Calculations on substitutional Hg on the Ga site (Hg_Ga) in CuAu-I ordered In₀.₅Ga₀.₅As (P-4m2) (atomically ordered alloy, global-minimum geometry for each charge state q) with HSE06 (remark: not checked against measurements) yield a relaxation volume for q = -1, E_F at the VBM of 10.3 Å3, a relaxation volume at charge -1, Fermi level at the bottom of the conduction band of -6.4 Å3, a strain derivative of the defect formation energy, dE_f/dε, for biaxial tension in the (001) plane, q = -1, E_F at the VBM of -20 meV/% and a strain derivative of the defect formation energy, dE_f/dε, for uniaxial tensile stress along [100] (tetragonal cell axes), q = -1, E_F at the VBM of -10 meV/%. Calculations on Ir on Sn's site in rutile SnO2 (P42/mnm) (in its lowest form at each charge) with r2SCAN (remark: not checked against measurements) yield a V_rel (q = 0) of -3.6 Å3. Calculations on an As–Si defect pair (As_Ge–Si_Ge) in argutite (germanium dioxide) (lowest-energy configuration for each charge state) with r2SCAN (remark: not checked against measurements) yield a relaxation volume for q = +1, E_F at the VBM of -5.2 Å3, a relaxation volume at charge +1, Fermi level at the bottom of the conduction band of 3.1 Å3, a strain derivative of the defect formation energy, dE_f/dε, for biaxial tension in the (001) plane, q = +1, E_F at the VBM of 64 meV/% and a rate of change of formation energy with axial tensile strain, stress applied along [100] only, charge +1, electron chemical potential at the valence band maximum of 17 meV/%. Calculations on a Ti–O defect pair (Ti_Si–Oᵢ) in 4H-silicon carbide (lowest-energy configuration for each charge state) with r2SCAN (remark: not checked against measurements) yield a relaxation volume for q = +1, E_F at the VBM of 14.5 Å3, a relaxation volume at charge +1, Fermi level at the bottom of the conduction band of 14.8 Å3, a strain derivative of the defect formation energy, dE_f/dε, for biaxial tension in the (001) plane, q = +1, E_F at the VBM of -570 meV/%, a lowest slope of formation energy vs. tensile strain among defect orientations, uniaxial stress along [100], charge +1, Fermi level at the valence band maximum of -281 meV/% and a strain coefficient of the formation energy (tension positive) for uniaxial loading along [100] with free lateral relaxation, most positive over orientations, charge +1, Fermi level at E_V of -123 meV/%. With DD-r2SCAN, we obtain for Mg on Ga's site next to Zn on Ga's site in wurtzite GaN (P63mc) (in its lowest form at each charge) (remark: the pair may not be bound; not checked against measurements) a relaxation volume for q = -2, E_F at the VBM of 5.6 Å3, a relaxation volume at charge -2, Fermi level at the bottom of the conduction band of -6.4 Å3, a strain derivative of the defect formation energy, dE_f/dε, for biaxial tension in the (001) plane, q = -2, E_F at the VBM of -71 meV/%, a lowest slope of formation energy vs. tensile strain among defect orientations, uniaxial stress along [100], charge -2, Fermi level at the valence band maximum of -25 meV/% and a strain coefficient of the formation energy (tension positive) for uniaxial loading along [100] with free lateral relaxation, most positive over orientations, charge -2, Fermi level at E_V of -23 meV/%. With HSE06, we obtain for La on Hf's site next to N on O's site in HfO2 (Pca21) (in its lowest form at each charge) (remark: not checked against measurements) a V_rel (q = 0) of 14.3 Å3, a slope of the defect formation energy versus biaxial strain in the (001) plane (tensile positive) for charge state 0 of -191 meV/% and a dE_f/dε (uniaxial stress ∥ [100], tensile ε > 0, q = 0) of -96 meV/%. With DD-r2SCAN, we obtain for a Cl–N defect pair (Cl_O–N_O) in alpha-alumina (lowest-energy configuration for each charge state) (remark: not checked against measurements) a relaxation volume for q = +1, E_F at the VBM of 13.5 Å3 and a relaxation volume at charge +1, Fermi level at the bottom of the conduction band of 21.6 Å3. With HSE06, we obtain for a C–Y defect pair (C_O–Y_Zr) in ordered Hf₀.₅Zr₀.₅O₂ (Pc) (atomically ordered alloy, global-minimum geometry for each charge state q) (remark: not checked against measurements) a relaxation volume for q = +1, E_F at the VBM of 9.9 Å3, a relaxation volume at charge +1, Fermi level at the bottom of the conduction band of 11.6 Å3, a strain derivative of the defect formation energy, dE_f/dε, for biaxial tension in the (001) plane, q = +1, E_F at the VBM of -213 meV/% and a rate of change of formation energy with axial tensile strain, stress applied along [100] only, charge +1, electron chemical potential at the valence band maximum of -6 meV/%.